DFT results

amorphous Ga2O3, Ga atom (bonded to 4 O; 2.83 Å from the defect) at an O vacancy (charge +2; the missing O was bonded to 3 Ga; nearest metals Ga at 2.6 Å, Ga at 2.8 Å, Ga at 2.8 Å, Ga at 3.0 Å and Ga at 3.2 Å) by r2SCAN (remark: not checked against measurements; a learned potential made the glass; without the cell's charged background, about 0.2 eV higher per unit of positive charge; with the core hole its sign may differ) -> Ga 1s binding energy shift in the initial-state approximation, relative to the Ga mean in the pristine film -0.07 eV, defect-induced initial-state shift in the Ga 1s binding energy of the same atom 0.03 eV
InGaZnO4 in a low-density amorphous state at 5.53 g/cm³, Ga atom (bonded to 4 O; 3.86 Å from the defect) at an O vacancy holding two H (charge +2; as one H on metal and a hydroxyl; the missing O was bonded to 2 In, 1 Ga and 1 Zn; nearest metals Ga at 1.7 Å, Zn at 2.0 Å, In at 2.6 Å, In at 2.9 Å and Ga at 3.1 Å) by r2SCAN (remark: not checked against measurements; a learned potential made the glass; without the cell's charged background, about 0.2 eV higher per unit of positive charge; with the core hole its sign may differ) -> Ga 1s binding energy shift in the initial-state approximation, relative to the Ga mean in the pristine film -0.03 eV, defect-induced initial-state shift in the Ga 1s binding energy of the same atom -0.18 eV
amorphous Ga-Zn-O with Ga:Zn = 1:2, Ga atom (bonded to 4 O; 2.28 Å from the defect) at interstitial H (charge -1; as a hydroxyl; nearest metals Ga at 2.3 Å, Ga at 2.5 Å, Ga at 2.6 Å, Zn at 3.1 Å and Zn at 3.1 Å) by r2SCAN (remark: not checked against measurements; a learned potential made the glass; metals trap two of the electrons, and in HSE06 such forms are almost never as stable as charge +1; without the cell's charged background, about 0.2 eV higher per unit of positive charge; with the core hole its sign may differ) -> Ga 1s binding energy shift in the initial-state approximation, relative to the Ga mean in the pristine film 0.40 eV, defect-induced initial-state shift in the Ga 1s binding energy of the same atom 0.07 eV
amorphous indium gallium zinc oxide with an atomic ratio of In:Ga:Zn = 1:3:2, Ga atom (bonded to 4 O; 2.16 Å from the defect) at an O vacancy (charge +2; the missing O was bonded to 1 In and 2 Ga; nearest metals Ga at 2.2 Å, In at 2.6 Å, Ga at 3.0 Å, Zn at 3.4 Å and In at 3.5 Å) by r2SCAN (remark: not checked against measurements; a learned potential made the glass; includes a lasting rearrangement of the glass; without the cell's charged background, about 0.2 eV higher per unit of positive charge; with the core hole its sign may differ) -> Ga 1s binding energy shift in the initial-state approximation, relative to the Ga mean in the pristine film 0.24 eV, defect-induced initial-state shift in the Ga 1s binding energy of the same atom 0.22 eV
amorphous In-Ga-Zn oxide (In:Ga:Zn = 2:1:1), Ga atom (bonded to 4 O; 2.67 Å from the defect) at interstitial H (charge +1; as a hydroxyl; nearest metals Zn at 2.5 Å, In at 2.5 Å, In at 2.6 Å, Ga at 2.7 Å and In at 3.1 Å) by r2SCAN (remark: not checked against measurements; a learned potential made the glass; without the cell's charged background, about 0.2 eV higher per unit of positive charge; with the core hole its sign may differ) -> Ga 1s binding energy shift in the initial-state approximation, relative to the Ga mean in the pristine film 0.22 eV, defect-induced initial-state shift in the Ga 1s binding energy of the same atom 0.05 eV
amorphous In-Ga-Zn oxide (In:Ga:Zn = 2:2:1), Ga atom (bonded to 4 O and 1 H; to 4 O without the defect; 2.11 Å from the defect) at interstitial H (charge -1; as H on metal; nearest metals In at 2.0 Å, Ga at 2.1 Å, In at 2.2 Å, Ga at 2.6 Å and Ga at 3.0 Å) by r2SCAN (remark: not checked against measurements; a learned potential made the glass; usually not the lowest form at this charge; without the cell's charged background, about 0.2 eV higher per unit of positive charge; with the core hole its sign may differ) -> Ga 1s binding energy shift in the initial-state approximation, relative to the Ga mean in the pristine film -0.09 eV, defect-induced initial-state shift in the Ga 1s binding energy of the same atom -0.02 eV
amorphous In-Ga-Zn oxide (In:Ga:Zn = 4:2:3), Ga atom (bonded to 4 O; 2.51 Å from the defect) at interstitial H (charge -1; as a hydroxyl; nearest metals Zn at 2.3 Å, Ga at 2.5 Å, Zn at 2.6 Å, In at 2.8 Å and Zn at 2.9 Å) by r2SCAN (remark: not checked against measurements; a learned potential made the glass; it may ionize in a larger cell; metals trap two of the electrons, and in HSE06 such forms are almost never as stable as charge +1; includes a lasting rearrangement of the glass; without the cell's charged background, about 0.2 eV higher per unit of positive charge; with the core hole its sign may differ) -> Ga 1s binding energy shift in the initial-state approximation, relative to the Ga mean in the pristine film 0.21 eV, defect-induced initial-state shift in the Ga 1s binding energy of the same atom 0.11 eV
amorphous indium gallium zinc oxide with an atomic ratio of In:Ga:Zn = 2:3:1, Ga atom (neighbours O at 1.81, 1.86 and 1.88 Å; H at 1.60 Å; nearest metal Zn at 3.06 Å; 1.6 Å from the defect) at an O vacancy holding one H (charge +1; as H on metal; the missing O was bonded to 2 In, 1 Ga and 1 Zn; nearest metals Ga at 1.8 Å, In at 2.1 Å, Zn at 2.5 Å, In at 2.5 Å and In at 3.6 Å) by r2SCAN (remark: not checked against measurements; a learned potential made the glass; without the cell's charged background, about 0.2 eV higher per unit of positive charge; with the core hole its sign may differ) -> Ga 1s binding energy shift in the initial-state approximation, relative to the Ga mean in the pristine film 0.31 eV, defect-induced initial-state shift in the Ga 1s binding energy of the same atom 0.48 eV
amorphous In-Ga-O with In:Ga = 1:1, Ga atom (bonded to 4 O; 2.85 Å from the defect) at an O vacancy holding one H (charge +1; as H on metal; the missing O was bonded to 2 In and 1 Ga; nearest metals In at 1.8 Å, In at 2.0 Å, Ga at 2.8 Å, In at 3.6 Å and Ga at 3.7 Å) by r2SCAN (remark: not checked against measurements; a learned potential made the glass; includes a lasting rearrangement of the glass; without the cell's charged background, about 0.2 eV higher per unit of positive charge; with the core hole its sign may differ) -> Ga 1s binding energy shift in the initial-state approximation, relative to the Ga mean in the pristine film -0.02 eV, defect-induced initial-state shift in the Ga 1s binding energy of the same atom 0.11 eV
amorphous In-Ga-Zn oxide (In:Ga:Zn = 3:1:2), Ga atom (bonded to 4 O; 2.43 Å from the defect) at interstitial H (charge +1; as a hydroxyl; nearest metals Ga at 2.4 Å, In at 2.6 Å, In at 2.6 Å, Zn at 2.7 Å and In at 2.8 Å) by r2SCAN (remark: not checked against measurements; a learned potential made the glass; without the cell's charged background, about 0.2 eV higher per unit of positive charge; with the core hole its sign may differ) -> Ga 1s binding energy shift in the initial-state approximation, relative to the Ga mean in the pristine film 0.38 eV, defect-induced initial-state shift in the Ga 1s binding energy of the same atom 0.28 eV
amorphous Ga-Zn-O with Ga:Zn = 1:1, Ga atom (bonded to 4 O; 2.54 Å from the defect) at interstitial H (charge +1; as a hydroxyl; nearest metals Ga at 2.4 Å, Ga at 2.5 Å, Ga at 2.5 Å, Zn at 2.6 Å and Zn at 2.7 Å) by r2SCAN (remark: not checked against measurements; a learned potential made the glass; without the cell's charged background, about 0.2 eV higher per unit of positive charge; with the core hole its sign may differ) -> Ga 1s binding energy shift in the initial-state approximation, relative to the Ga mean in the pristine film 0.43 eV, defect-induced initial-state shift in the Ga 1s binding energy of the same atom 0.42 eV
amorphous In-Ga-O with In:Ga = 1:5, Ga atom (bonded to 6 O; 3.36 Å from the defect) at an O vacancy holding two H (charge +2; as one H on metal and a hydroxyl; the missing O was bonded to 1 In and 3 Ga; nearest metals Ga at 1.9 Å, Ga at 2.2 Å, Ga at 2.3 Å, In at 2.5 Å and Ga at 3.6 Å) by r2SCAN (remark: not checked against measurements; a learned potential made the glass; without the cell's charged background, about 0.2 eV higher per unit of positive charge; with the core hole its sign may differ) -> Ga 1s binding energy shift in the initial-state approximation, relative to the Ga mean in the pristine film -0.25 eV, defect-induced initial-state shift in the Ga 1s binding energy of the same atom 0.14 eV